SrNi2AsN [Cmcm] was studied in r²SCAN, where its N_4d(E_F) of Sr in states/(eV·Sr atom) equals 0.14, its N_3d(E_F) of Ni in states/(eV·Ni atom) equals 0.62, its N_4s(E_F) of As in states/(eV·As atom) equals 0.029, its N_4p(E_F) of As in states/(eV·As atom) equals 0.37 and its N_2p(E_F) of N in states/(eV·N atom) equals 0.35.

Within r²SCAN, PrCo8P5 [Pmmn] is found to have a N_5d(E_F) of Pr in states/(eV·Pr atom) of 0.26, a N_3d(E_F) of Co in states/(eV·Co atom) of 0.59 and a N_3p(E_F) of P in states/(eV·P atom) of 0.13.

Within r²SCAN, CaLaCu2Ga2 [P-3m1] is found to have a N_3d(E_F) of Ca in states/(eV·Ca atom) of 0.45, a N_5d(E_F) of La in states/(eV·La atom) of 1.16, a N_4f(E_F) of La in states/(eV·La atom) of 0.14, a N_3d(E_F) of Cu in states/(eV·Cu atom) of 0.17, a N_4s(E_F) of Ga in states/(eV·Ga atom) of 0.030 and a N_4p(E_F) of Ga in states/(eV·Ga atom) of 1.18.

Within r²SCAN, Ru2RhPt [P4mm] is found to have a N_4d(E_F) of Ru in states/(eV·Ru atom) of 1.07, a N_4d(E_F) of Rh in states/(eV·Rh atom) of 1.17 and a N_5d(E_F) of Pt in states/(eV·Pt atom) of 0.65.

Within r²SCAN, CuAl [Pmmn] is found to have a N_3d(E_F) of Cu in states/(eV·Cu atom) of 0.062 and a N_3p(E_F) of Al in states/(eV·Al atom) of 0.17.

Within r²SCAN, ScMg5Au6 [Immm] is found to have a N_3d(E_F) of Sc in states/(eV·Sc atom) of 1.03 and a N_5d(E_F) of Au in states/(eV·Au atom) of 0.055.

Within r²SCAN, MgCr4S8 [F-43m] is found to have a N_3d(E_F) of Cr in states/(eV·Cr atom) of 0.25 and a N_3p(E_F) of S in states/(eV·S atom) of 0.22.

Ta2MoCo9 [P4/mmm] was studied in r²SCAN, where its N_5d(E_F) of Ta in states/(eV·Ta atom) equals 0.081, its N_4d(E_F) of Mo in states/(eV·Mo atom) equals 0.13 and its N_3d(E_F) of Co in states/(eV·Co atom) equals 0.55.

Sr2MgAu3Ga4 [P-4m2] was studied in r²SCAN, where its N_4d(E_F) of Sr in states/(eV·Sr atom) equals 0.52, its N_5d(E_F) of Au in states/(eV·Au atom) equals 0.11, its N_4s(E_F) of Ga in states/(eV·Ga atom) equals 0.055 and its N_4p(E_F) of Ga in states/(eV·Ga atom) equals 0.65.

Within r²SCAN, Hf7Co2Sn2 [Imm2] is found to have a N_5d(E_F) of Hf in states/(eV·Hf atom) of 0.89, a N_3d(E_F) of Co in states/(eV·Co atom) of 0.58, a N_5s(E_F) of Sn in states/(eV·Sn atom) of 0.020 and a N_5p(E_F) of Sn in states/(eV·Sn atom) of 0.25.

SrV4S7 [P21/c] was studied in r²SCAN, where its N_4d(E_F) of Sr in states/(eV·Sr atom) equals 0.032, its N_3d(E_F) of V in states/(eV·V atom) equals 0.56 and its N_3p(E_F) of S in states/(eV·S atom) equals 0.11.

Tl4PbCdO8 [R3m] was studied in r²SCAN, where its N_6s(E_F) of Tl in states/(eV·Tl atom) equals 0.051, its N_6p(E_F) of Tl in states/(eV·Tl atom) equals 0.009, its N_6s(E_F) of Pb in states/(eV·Pb atom) equals 0.022, its N_6p(E_F) of Pb in states/(eV·Pb atom) equals 0.009, its N_4d(E_F) of Cd in states/(eV·Cd atom) equals 0.00 and its N_2p(E_F) of O in states/(eV·O atom) equals 0.037.